DFT results

crystal  system  functional  remark  result
the transition state of the gas-phase abstraction Ni(tmeda)Cl2 + H → Ni(CH3N(CH2)CH2CH2N(CH3)CH3)Cl2 + H2  doublet path; tmeda: tetramethylethylenediamine  ωB97X-D3(BJ)  spin-contaminated  imaginary frequency magnitude 1542 cm-1; length of the extra nickel-hydrogen bond connecting the two reaction partners 1.49 Å; order of the additional nickel-hydrogen bond between the two reacting species from Mayer analysis 0.51; overall charge on the first reactant's atoms by Hirshfeld (stockholder) partitioning -0.04 e; total spin population on the atoms of the first reactant 1.05
gas-phase oxidative-addition TS for Pt(PF3)3 + H2 → PtH2(PF3)3  singlet path, step 2 of 2  ωB97X-D3(BJ)  -  imaginary frequency magnitude 719 cm-1; overall charge on the first reactant's atoms by Hirshfeld (stockholder) partitioning 0.06 e
transition state for the gas-phase protolysis reaction ZrCl4 + CH3OH → Zr(CH3O)Cl3 + HCl  singlet path  ωB97X-D3(BJ)  -  imaginary frequency magnitude 448 cm-1; overall charge on the first reactant's atoms by Hirshfeld (stockholder) partitioning -0.04 e
transition state of the gas-phase protolysis CoCp(CO)2 + HCl → CoCl(CO)2 + CpH  singlet path  ωB97X-D3(BJ)  -  imaginary frequency magnitude 755 cm-1; overall charge on the first reactant's atoms by Hirshfeld (stockholder) partitioning 0.42 e
TS of the ligand exchange PtCl2(CO)2(g) + AlI3(g) → PtClI(CO)2(g) + AlClI2(g)  singlet path  ωB97X-D3(BJ)  -  imaginary frequency magnitude 69 cm-1; overall charge on the first reactant's atoms by Hirshfeld (stockholder) partitioning 0.23 e
the transition state of the gas-phase reaction Si(CH3)2(N(CH3)2)2 + Si(OH)2(OSiH3)2 → Si(CH3)2(N(CH3)2)(OSi(OH)(OSiH3)2) + HN(CH3)2  singlet path; second reactant: a molecular model of a geminal silanol; surface modeled: silica  ωB97X-D3(BJ)  -  imaginary frequency magnitude 90 cm-1; overall charge on the first reactant's atoms by Hirshfeld (stockholder) partitioning 0.38 e
transition state of the gas-phase reaction Si(CH3)2(N(CH3)2)2 + Si(OH)(OSiH3)3 → Si(OH)(CH3)2(N(CH3)2) + Si(OSiH3)3(N(CH3)2)  singlet path; second reactant: a molecular model of a lone silanol; surface modeled: silica  ωB97X-D3(BJ)  -  imaginary frequency magnitude 69 cm-1; overall charge on the first reactant's atoms by Hirshfeld (stockholder) partitioning 0.18 e
the transition state of the gas-phase ligand exchange GeCl4 + BH3 → GeHCl3 + BH2Cl  singlet path  ωB97X-D3(BJ)  -  imaginary frequency magnitude 117 cm-1; length of the extra germanium-boron bond connecting the two reaction partners 2.42 Å; order of the additional germanium-boron bond between the two reacting species from Mayer analysis 0.21; overall charge on the first reactant's atoms by Hirshfeld (stockholder) partitioning 0.13 e
HfI4 + Si2H6 → Hf(SiH3)I3 + SiH3I silylation transition state in the gas phase  singlet path  ωB97X-D3(BJ)  -  imaginary frequency magnitude 136 cm-1; length of the extra hafnium-silicon bond connecting the two reaction partners 2.82 Å; order of the additional hafnium-silicon bond between the two reacting species from Mayer analysis 0.36; r(Hf-H) for the shorter additional inter-reactant bond 2.16 Å; Hf-H Mayer bond index for the shorter of the additional bonds between the reactant fragments 0.21; Hf···H separation in the longer of the additional bonds joining the reactants 2.57 Å
transition state of the gas-phase protolysis Pt(MeCp)(CH3)3 + HCl → Pt(MeCp)(CH3)2Cl + CH4  singlet path, step 2 of 2  ωB97X-D3(BJ)  -  imaginary frequency magnitude 81 cm-1; length of the extra platinum-hydrogen bond connecting the two reaction partners 1.96 Å; order of the additional platinum-hydrogen bond between the two reacting species from Mayer analysis 0.17; overall charge on the first reactant's atoms by Hirshfeld (stockholder) partitioning 0.58 e
TS of the ligand exchange CrO2Cl2(g) + BH3(g) → CrH(O)2Cl(g) + BH2Cl(g)  singlet path, step 2 of 2  ωB97X-D3(BJ)  -  imaginary frequency magnitude 110 cm-1; length of the extra chromium-boron bond connecting the two reaction partners 2.30 Å; order of the additional chromium-boron bond between the two reacting species from Mayer analysis 0.36; overall charge on the first reactant's atoms by Hirshfeld (stockholder) partitioning 0.10 e
transition state of the gas-phase reaction Hf(CH3O)3Cp + B(OH)(OSiH3)2 → Hf(OB(OSiH3)2)(CH3O)3 + CpH  singlet path; second reactant: a molecular model of boron's hydroxyl; surface modeled: silica  ωB97X-D3(BJ)  another of the model's groups binds in the highest saddle, which may lie too low  imaginary frequency magnitude 1370 cm-1; length of the extra hafnium-oxygen bond connecting the two reaction partners 2.40 Å; order of the additional hafnium-oxygen bond between the two reacting species from Mayer analysis 0.20; overall charge on the first reactant's atoms by Hirshfeld (stockholder) partitioning 0.00 e
the transition state of the gas-phase ligand exchange NbCl5 + SiH2Cl2 → NbHCl4 + SiHCl3  singlet path  ωB97X-D3(BJ)  -  imaginary frequency magnitude 89 cm-1; length of the extra niobium-silicon bond connecting the two reaction partners 3.20 Å; order of the additional niobium-silicon bond between the two reacting species from Mayer analysis 0.20; overall charge on the first reactant's atoms by Hirshfeld (stockholder) partitioning 0.10 e
SiH3I + SiH4 → Si2H6 + HI silylation transition state in the gas phase  singlet path  ωB97X-D3(BJ)  -  imaginary frequency magnitude 801 cm-1; length of the extra silicon-hydrogen bond connecting the two reaction partners 1.67 Å; order of the additional silicon-hydrogen bond between the two reacting species from Mayer analysis 0.35; length of the extra iodine-silicon bond connecting the two reaction partners 3.78 Å; order of the additional iodine-silicon bond between the two reacting species from Mayer analysis 0.12; overall charge on the first reactant's atoms by Hirshfeld (stockholder) partitioning -0.21 e
transition state of the gas-phase reaction MoO2Br2 + HOSiH2OSiH2OH → MoO(OSiH2OSiH2OH)(OH)Br2  singlet path; path: proton relay through the neighboring OH; second reactant: a molecular model of a pair of neighbouring silanols; surface modeled: silica  ωB97X-D3(BJ)  -  imaginary frequency magnitude 391 cm-1; overall charge on the first reactant's atoms by Hirshfeld (stockholder) partitioning -0.15 e
transition state for the gas-phase protolysis reaction SiH3N(CH3)2 + HCl → SiH2ClN(CH3)2 + H2  singlet path  ωB97X-D3(BJ)  -  imaginary frequency magnitude 681 cm-1; length of the extra silicon-hydrogen bond connecting the two reaction partners 1.84 Å; order of the additional silicon-hydrogen bond between the two reacting species from Mayer analysis 0.19; overall charge on the first reactant's atoms by Hirshfeld (stockholder) partitioning 0.26 e